Computed values

LaPt2In7 (space group I4/mmm); r2SCAN; Vzz(Pt) -3.15 ×10²¹ V/m²; EFG asymmetry parameter η at the Pt site 0.00
TlSbTeSe (space group #160); r2SCAN+rVV10; Vzz(Te) 0.58 ×10²¹ V/m²; EFG asymmetry parameter η at the Te site 0.00
Ba6RhAu intermetallic (space group #12); r2SCAN+rVV10; Vzz(Au) 5.33 ×10²¹ V/m²; EFG asymmetry parameter η at the Au site 0.21; magnitude of e²qQ/h at the Au site 70.5 MHz; frequency of the uppermost Au NQR line 35.5 MHz
MgNiPt2 intermetallic (space group #139); r2SCAN; Vzz(Pt) 17.0 ×10²¹ V/m²; EFG asymmetry parameter η at the Pt site 0.00
MgFePt2 intermetallic (space group #123); r2SCAN; Vzz(Pt) 11.1 ×10²¹ V/m²; EFG asymmetry parameter η at the Pt site 0.00
platinum copper antimonide PtCuSb4 (space group #14); r2SCAN; Vzz(Pt) -4.61 ×10²¹ V/m²; EFG asymmetry parameter η at the Pt site 0.75
Pd3Pt2Cu3 intermetallic (space group #71); r2SCAN; Vzz(Pt) 1.36 ×10²¹ V/m²; EFG asymmetry parameter η at the Pt site 0.12
PtCu2Au5 intermetallic (space group #55); r2SCAN; Vzz(Pt) -5.77 ×10²¹ V/m²; EFG asymmetry parameter η at the Pt site 0.23
barium platinum germanide Ba5Pt2Ge (space group #140); r2SCAN; Vzz(Pt) -19.4 ×10²¹ V/m²; EFG asymmetry parameter η at the Pt site 0.21; Vzz(Ge) -0.43 ×10²¹ V/m²; EFG asymmetry parameter η at the Ge site 0.00; magnitude of e²qQ/h at the Ge site 2.05 MHz; frequency of the uppermost Ge NQR line 0.342 MHz
Ba4Pt2Au5 (space group P2/m); r2SCAN; Vzz(Pt) 24.1 ×10²¹ V/m²; EFG asymmetry parameter η at the Pt site 0.35
Ni3Ir (space group I4/mmm); r2SCAN; Vzz(Ir) -2.99 ×10²¹ V/m²; EFG asymmetry parameter η at the Ir site 0.00; magnitude of e²qQ/h at the Ir site 59.0 MHz; frequency of the uppermost Ir NQR line 29.5 MHz
W2Rh5Pt intermetallic (space group #38); r2SCAN; Vzz(Pt) -3.83 ×10²¹ V/m²; EFG asymmetry parameter η at the Pt site 0.73
lanthanum magnesium gold telluride LaMgAuTe3 (space group #11); r2SCAN+rVV10; Vzz(Au) 8.21 ×10²¹ V/m²; EFG asymmetry parameter η at the Au site 0.48; magnitude of e²qQ/h at the Au site 109 MHz; frequency of the uppermost Au NQR line 56.3 MHz
iridium indium boride Ir2In2B (space group #71); r2SCAN; Vzz(Ir) -21.2 ×10²¹ V/m²; EFG asymmetry parameter η at the Ir site 0.34; magnitude of e²qQ/h at the Ir site 418 MHz; frequency of the uppermost Ir NQR line 213 MHz
BaPtAuBiSb (space group P21/m); r2SCAN+rVV10; Vzz(Pt) -10.2 ×10²¹ V/m²; EFG asymmetry parameter η at the Pt site 0.01
Ce3Ni2Si8 (space group Cmmm); r2SCAN; Vzz(Ni) -1.05 ×10²¹ V/m²; EFG asymmetry parameter η at the Ni site 0.15; magnitude of e²qQ/h at the Ni site 4.10 MHz; frequency of the uppermost Ni NQR line 2.06 MHz